Calculated properties

HSE06 hybrid DFT predicts that cubic PdMnHf2 [#225] has a D(E) averaged from about 0.2 eV below to about 0.2 eV above EF of 0.843 states/eV per atom, an average band velocity magnitude at EF of 3.470 10⁵ m/s, a Hill-averaged shear modulus GH of 68.35 GPa, a VRH Young's modulus of 179.8 GPa, a C11 of 251.4 GPa and a C12 of 118.2 GPa. DFT (PBEsol) gives trigonal Zr4Ta2C3 [#156] a D(E) averaged from about 0.2 eV below to about 0.2 eV above EF of 0.956 states/eV per atom. HSE06 hybrid DFT predicts that Cu3In4 [R-3m] has a D(E) averaged from about 0.2 eV below to about 0.2 eV above EF of 0.267 states/eV per atom. DFT (PBEsol) gives monoclinic WMo5 [#12] a D(E) averaged from about 0.2 eV below to about 0.2 eV above EF of 0.590 states/eV per atom. DFT (PBEsol) gives tetragonal ZnCo4 [#87] a D(E) averaged from about 0.2 eV below to about 0.2 eV above EF of 1.131 states/eV per atom, a spin polarization P close to the Fermi level of -66.11 %, a Hill-averaged shear modulus GH of 86.57 GPa, a VRH Young's modulus of 228.3 GPa, a C11 of 306.3 GPa and a C12 of 145.8 GPa. WC gives rhombohedral CoRuVSi3 [#160] (at 3 GPa) a D(E) averaged from about 0.2 eV below to about 0.2 eV above EF of 0.667 states/eV per atom. r²SCAN+rVV10 predicts that tetragonal Ni4CaAsP2 [#123] has a D(E) averaged from about 0.2 eV below to about 0.2 eV above EF of 0.588 states/eV per atom. r2SCAN meta-GGA predicts that tetragonal Ru2CaSiP [#107] (on the lattice of SrRu2SiP) has a D(E) averaged from about 0.2 eV below to about 0.2 eV above EF of 0.456 states/eV per atom, a Drude ħω_p (rms average over x, y and z) of 4.161 eV, an intraband plasma energy for polarisation parallel to the basal plane of 4.018 eV, a Drude plasma frequency for light polarized along c of 4.434 eV, a (ρλ)_avg over directions of 15.08 10⁻¹⁶ Ω m² and a ρλ figure of merit for basal-plane transport of 15.89 10⁻¹⁶ Ω m². DFT (PBEsol) gives cubic wolfram [#223] (+1% uniaxial strain along [110], other dimensions held) a D(E) averaged from about 0.2 eV below to about 0.2 eV above EF of 0.311 states/eV per atom, a ΔE vs. the undeformed cell of 2.440 meV/atom and a uniaxial stress (tension positive) of 4.859 GPa. BEEF-vdW predicts that AgCu8 [I4/mmm] (+0.8% biaxial strain in the (001) plane) (remark: doubtful: the k-mesh, or the interpolation on it, may be too coarse) has a D(E) averaged from about 0.2 eV below to about 0.2 eV above EF of 0.298 states/eV per atom. r2SCAN meta-GGA predicts that Ni2CuAl [Fm-3m] has a D(E) averaged from about 0.2 eV below to about 0.2 eV above EF of 0.562 states/eV per atom, an average band velocity magnitude at EF of 4.788 10⁵ m/s, a Drude ħω_p (rms average over x, y and z) of 6.308 eV, a (ρλ)_avg over directions of 7.168 10⁻¹⁶ Ω m² and a total energy with respect to the P4/mmm structure of 24.68 meV/atom. TPSS predicts that Ta2MoSi6 [C222] has a D(E) averaged from about 0.2 eV below to about 0.2 eV above EF of 0.320 states/eV per atom. HSE06 hybrid DFT gives GaAlNAs [P2221] (+1% biaxial strain in the (010) plane) (remark: doubtful: the average over energy may be far from the value at the Fermi level itself, and can even change the other way) a D(E) averaged from about 0.2 eV below to about 0.2 eV above EF of 0.052 states/eV per atom. LAK gives L12 Pt3Ag [Pm-3m] (+0.8% uniaxial strain along [001]) (remark: doubtful) a D(E) averaged from about 0.2 eV below to about 0.2 eV above EF of 0.946 states/eV per atom. r²SCAN+rVV10 gives trigonal Ga4NP2Sb [#156] (+2% uniaxial strain along [1-100], other dimensions held) a D(E) averaged from about 0.2 eV below to about 0.2 eV above EF of 0.091 states/eV per atom. OFR2 predicts that tetragonal AuPt5 [#123] has a D(E) averaged from about 0.2 eV below to about 0.2 eV above EF of 1.433 states/eV per atom.